First-principles data

* ordered CdS₀.₅Se₀.₅ (P3m1, #156): r2SCAN meta-GGA V/N 27 A^3/atom
* ordered Sn₀.₂₅Ge₀.₇₅O₂ (C2/m, #12): rigid-ion Morse (force field) V/N 10 A^3/atom